First-principles data

- TaNi2Al3 [P4/mmm], (110) surface, 8.1 Å film: r²SCAN workfunction 4.57 eV
- CsZnInCl6 [P312], (11-20) surface, 9.7 Å film: HSEsol ionisation energy 8.28 eV